RaRhCuH6 (I4/mcm) was studied in r²SCAN, where its calculated band gap Eg equals 1.52 eV.
ZnW2O5 (R3m) was studied in r²SCAN, where its atomic volume equals 11.2 Å³ per atom.
Within r²SCAN, Ti11CrGa6 (P-62m) is found to have a heat of formation of -0.43 eV per atom.
Within r²SCAN, Mg3NbO5 (I4mm) is found to have an atomic volume of 12.9 Å³ per atom.
Within r²SCAN, Sr4CoFeN4 (Pnma) is found to have a total magnetic moment per atom of 0.00 μB per atom.
Mn2GaSi (C2/m) was studied in r²SCAN, where its atomic volume equals 14.5 Å³ per atom.
Na4FeOsW2O12 (P-1) was studied in r²SCAN+U, by a search for non-collinear orders, where its net moment μ_net with unconstrained spin directions equals 0.00 μB per formula unit.
Within r²SCAN+rVV10, LaY4BiO10 (P-1) (spin-paired calculation) is found to have a volumetric mass density of 6.18 g cm⁻³ and a cohesive energy of 6.55 eV per atom.